Computed values

gaseous WCl5(C2H4) by PBE0-D3(BJ) -> shortest W-Cl distance, centre to ligand 2.249 Å, d_max(W-Cl), center to ligand 2.322 Å, W-C bond length (central atom to ligand) 2.638 Å, IAO partial charge of the central W atom 1.26 e, atoms-in-molecules (AIM) charge of the central W atom 2.32 e
gaseous WCl5(OH2)⁻, triplet, anion of: aquapentachlorotungsten by ωB97X-D3(BJ) -> shortest central atom–ligand distance d(W–Cl) 2.283 Å, maximum centre-to-ligand W–Cl distance 2.421 Å, tungsten–oxygen distance 2.268 Å, minimum Cl-W-Cl angle 88 degrees, largest angle subtended at W by two Cl atoms 170 degrees, smallest Cl–W–O bond angle 78 degrees